Computed values

## Si(100)(2×1) with two H atoms per dimer (one on each Si), etch step H2O2(g) → H2O (near the surface, with no covalent bond to it) + O (on the site's own Si and its neighbour Si), with the surface's Si-Si parted (the first reaction of H2O2 near the Si-O back bond of (*O)(*Si)(*SiH)SiH; O inserted in one of its back bonds), computational cell spanning 1.18 nm² in the surface plane
RPBE//r2SCAN+rVV10 results
remark: not checked against measurements
ΔE$_{ads}$ prior to reaction (< 0 when bound): 0.08 eV
E$_{rxn}$ (product minus isolated reactants): -4.90 eV

## amorphous SiO$_{2}$ surface bearing 4.1 OH groups per nm², reaction O-H* + SiH2(NEt2)2 → O-SiH2(NEt2)* + HNEt2 (first ligand exchange), cell cross-section 1.45 nm² parallel to the surface
RPBE//r2SCAN+rVV10 results
remark: not checked against measurements; one patch of a glass that a learned potential made
adsorption energy of the reactant before it reacts (negative values mean binding): 0.21 eV
reaction energy from separated reactants to separated products: -0.63 eV
E(separated products, best site found) − E(separated reactants): -0.69 eV